First-principles data

| Crystal | Symmetry | System | Theory | Highest zone-center phonon frequency of the computed cell [1/cm] |
|---|---|---|---|---|
| Ba1 Ca1 O6 Pb1 Zr1 | Cm, No. 8 | 1 + 1 superlattice | SevenNet-l3i5 (machine-learned potential) | 686.4 |